First-principles data

According to revPBE, monoclinic As₃Ga₅InP₃ (Cm) (remark: doubtful: it includes the strain energy of another functional's geometry) has an energy of mixing from In2PAs and Ga2PAs in the Cm structure of 10.07 meV/atom.